PBE+U gives tetragonal EuIn₂Ni₉ (space group P4/mbm, #127) a unit-cell parameter a of 8.278 Å and a unit cell dimension c of 4.897 Å. As measured, it has a = 8.246, c = 4.84 Å (YNi9In2 type).